Computed values

Crystal, Space group, Case, Functional, Remark, Ballistic conductance at -0.2 eV relative to the Fermi level [G₀], Ballistic conductance at -0.1 eV relative to the Fermi level [G₀], Ballistic conductance at +0.1 eV relative to the Fermi level [G₀], Ballistic conductance at +0.2 eV relative to the Fermi level [G₀]
NiAl (nickel monoaluminide), "Pm-3m, #221", "freestanding [100]-oriented nanowire, 0.79 nm in diameter,, 12 atoms per repeat, as Al6Ni6, 300 K, current along the wire", DFT (r2SCAN), "not checked against measurements; magnetic here, unlike the bulk, perhaps spuriously; functionals differ widely on its moments; its moments gain little, and may vanish with more k-points", 5.69, 5.62, 7.03, 7.16